| compound | space group | case | functional | remark | result | experiment |
|---|---|---|---|---|---|---|
| ordered Mg0.5Cd0.5Co | P4/mmm | - | MACE-MPA-0 (machine-learned potential) | not the ground state | lowest zone-center optical phonon frequency (negative if imaginary) -94.53 1/cm | - |
| In2Al3AsSb4 | R3m | - | PET-OMat-S (machine-learned potential) | - | lowest zone-center optical phonon frequency (negative if imaginary) 27.35 1/cm | - |
| PtCo2CuAl4 | R-3m | - | r2SCAN | - | ρ 8.102 g/cc; average distance from each atom to its closest neighbor 2.492 Å; a-axis length 4.122 Å; c 20.25 Å; Pt-site bond length averaged over the 8 nearest neighbours 2.558 Å | - |
| MgTa2O6 | P42/mnm | -4.5% (001) biaxial strain, out-of-plane dimension fixed | r2SCAN | doubtful | effective mass of electrons 1.33 m0 | - |
| Nb2WReS8 | Amm2 | - | rev-vdW-DF2 | doubtful: it includes the strain energy of another functional's geometry | ΔE relative to the Pmm2 ordered structure (0% unlike pairs) -63.35 meV atom⁻¹ | - |
| CrCd3 | Pm-3m | - | PBEsol+DMFT | not the ground state | maximum PM-phase persistent d-shell moment 4.089 Bohr magnetons; max. instantaneous d moment 4.186 Bohr magnetons | - |
| La3Pt3Bi4 | I-43d | under biaxial strain of +2% in the (001) plane | PBEsol | - | density of states N(E) averaged over approximately E_F ± 0.4 eV 0.777 states/eV per atom; E_strained − E_unstrained 6.825 meV atom⁻¹; average in-plane normal stress (+ tensile, − compressive) 2.151 GPa | - |
| CrAu3 | I4/mmm | - | PET-OMat-S (machine-learned potential) | - | average volume per atom 17.2 Å^3/atom | - |
| In2Al5P6As | R3m | - | PET-OMAD-S (machine-learned potential) | without LO-TO splitting | maximum zone-center phonon frequency (no LO-TO splitting) 457 1/cm | - |
| Au3Li7 | C2/m | - | mBEEF | - | calculated electronic band gap 0.00 eV | - |
| Fe7Pb | I4/mmm | - | PBEsol | - | density of states N(E) averaged over approximately E_F ± 0.2 eV 0.753 states/eV per atom; electron spin polarization in an energy window around E_F -23.16 %; highest spin magnetic moment among all atomic sites 2.480 Bohr magnetons; MAE (positive for easy axis) -0.024 meV atom⁻¹; K_u -0.307 MJ/m³; orbital magnetic moment of the most magnetic element 0.057 Bohr magnetons | - |
| CuSO4 | C2/c | - | PBEsol | - | ΔE_f -1.16 eV per atom | CuSO4 (chalcocyanite, Pnma): formation enthalpy = -184.36 kcal/mol, or -1.3324 eV/atom |